When Ti2V2Ga [C2/m] is calculated with DFT (r2SCAN) (remark: With all its spins parallel, the crystal lies 54 meV per spin above this order in r2SCAN, which is far less than in the model. So its spins don't follow the model, and none of these values can be relied on), the mean spins with what they induce (V) is 0.77 μB.
We ran DFT (r2SCAN) on Ca2Zn3InAl4 [P-4m2] and found that its elastic constant (C11) is 114 GPa, its elastic constant (C12) is 28.3 GPa, its elastic constant (C13) is 42.3 GPa, its elastic constant (C33) is 117 GPa, its elastic constant (C44) is 46.1 GPa and its elastic constant (C66) is 40.1 GPa.
When TlNpSn2I8 [P2/m] is calculated with r²SCAN+U, the nearest neighbours (Sn–I) is 3.09 Å, the nearest neighbours (Np–I) is 3.13 Å and the nearest neighbours (Tl–I) is 3.40 Å.
We ran DFT (r2SCAN) on copper molybdate-III and found that its elastic constant (C24) is -15.3 GPa, its elastic constant (C25) is -19.7 GPa, its elastic constant (C26) is -57.0 GPa, its elastic constant (C34) is -26.1 GPa, its elastic constant (C35) is -53.5 GPa and its elastic constant (C36) is -8.3 GPa.
We ran r²SCAN+U on RbNpO2(NO3)3 [R-3c] and found that its formation energy is -1.3 eV/atom.
We ran DFT (r2SCAN) on Ca2Mg [I4/mmm] and found that its mean Bader basin volume (Ca) is 22.0 Å³ and its mean Bader basin volume (Mg) is 62.2 Å³.
When BaGeO3 (barium germanate) [P-62m] is calculated with r²SCAN shifted to the HSE06 gap, the refractive index at 589 nm (across c) is 1.72 and the refractive index at 589 nm (along c) is 1.78. As measured, BaGeO3 (hexagonal) has a refractive index of 1.678 (at 589 nm, least principal value).
When ZnFeSnO4 [P4122] is calculated with r²SCAN+U, the elastic constant (C11) is 246 GPa, the elastic constant (C12) is 101 GPa, the elastic constant (C13) is 143 GPa, the elastic constant (C33) is 170 GPa, the elastic constant (C44) is 73.1 GPa and the elastic constant (C66) is 35.3 GPa.